Task: estimate the r²SCAN+rVV10 result for Cr substituting for W in W2C [P-31m] (1 in 18).
Answer: substitution energy 0.22 eV

Q: What does DFT (LDA) give for MgBi4O8 [No. 2] (remark: doubtful: it includes the strain energy of another functional's geometry)?
A: The energy of formation is -1.57 eV/atom.

Q: What does r²SCAN+D3(BJ)-ATM give for Sc2Ru3In(100) [No. 65] (film 8.8 angstroms in thickness)?
A: The density of states within about 0.2 eV of the Fermi level is 0.967 states/eV per atom.

Task: estimate the DFT-r2SCAN result for the (010) surface of Zr3TiO8 [Cmmm] (10.2 Å film).
Answer: ionization energy 7.04 eV

Task: estimate the optPBE-vdW result for Pt4CuGa(100) [No. 12] (film 5.5 angstroms in thickness).
Answer: density of states within about 0.2 eV of the Fermi level 0.902 states/eV per atom

Q: What does DFT-HSE06 give for BaCaZnP2(100) [No. 36] (film 6.3 angstroms in thickness)?
A: The calculated smallest direct gap is 1.284 eV.

Task: estimate the DFT-PBEsol result for Cu-site Cd in AgCuO2 [No. 194] (1 out of 8).
Answer: density of states within about 0.4 eV of the Fermi level 0.670 states/eV per atom, spin polarisation near the Fermi level 7.63 %, net spin moment of the cell 6.579 μB and largest spin moment on one atom 0.666 μB

Q: What does DFT-PBEsol give for a neutral In vacancy in Mg6LaIn2 [No. 123] (36-atom simulation cell, with respect to the elemental phases)?
A: The defect formation energy is 0.98 eV.

Q: What does DFT-HSE06 give for RaPbTeO6(11-20) [No. 149] (film 5.5 angstroms in thickness)?
A: The ionization energy is 7.97 eV.

Task: estimate the r²SCAN+SOC result for the (110) surface of TiTe4 [P4/mcc] (18.2 Å film) (remark: doubtful: it includes the strain energy of another functional's geometry).
Answer: surface energy 0.14 J/m2

Q: What does DFT-PBEsol give for Fe8Pt [No. 139]?
A: The bulk modulus is 183 GPa.

Q: What does DFT-HSE06 give for CaY2Ag6 [No. 191] (remark: doubtful: it includes the strain energy of another functional's geometry)?
A: The energy of formation is -0.24 eV/atom.